Calculated properties

Q: What does r²SCAN give for ScPt2Ge [P63/mmc]?
A: The volume is 17.0 Å³/atom.

Q: What does HSE06 give for CaB2O4 [#15]?
A: The calculated least direct gap is 7.32 eV.

Q: What does r²SCAN give for CsRbZrF6 [#216]?
A: The density is 3.28 g/cm³, the energy above competing phases is 42 meV/atom and the cohesive energy is 5.02 eV/atom.

Task: estimate the r²SCAN result for Re3Be2Si4 [#70].
Answer: volume 12.1 Å³/atom

Task: estimate the r²SCAN result for Ti3InC2 [P63/mmc].
Answer: formation energy -0.89 eV/atom

Task: estimate the r²SCAN+rVV10 result for BaCdBi2 [#139].
Answer: formation energy -0.67 eV/atom

Task: estimate the r²SCAN result for NaCr2F6 [#15].
Answer: formation energy -2.95 eV/atom

Task: estimate the r²SCAN+U result for Fe2V2O5F3 [Amm2].
Answer: largest atomic moment 3.71 μB, magnetisation 0.00 T and lead of parallel spins over the best other order -18 meV per magnetic atom

Task: estimate the r²SCANh result for MgWN2 [#194].
Answer: volume 9.6 Å³/atom

Task: estimate the r²SCAN result for NiMnO3 [Im-3].
Answer: formation energy -1.45 eV/atom

Q: What does r²SCAN give for Sr3Bi2Fe2O9 [#44]?
A: The volume is 15.1 Å³/atom.

Q: What does r²SCAN give for SrZnGe [#194]?
A: The volume is 24.6 Å³/atom.

Task: estimate the r²SCAN result for Rb2LiAgCl4 [#122].
Answer: formation energy -1.77 eV/atom

Task: estimate the PBE result for Sr2InRuO6 [#14].
Answer: magnetic moment 0.00 μB/atom

Task: estimate the r²SCAN result for NiAsP [#31].
Answer: magnetic moment 0.00 μB/atom

Q: What does HSE06 give for CaBi2 [Cmcm]?
A: The calculated band gap is 0.00 eV.
In experiments on it, the band gap is 0 eV (a metal, no gap).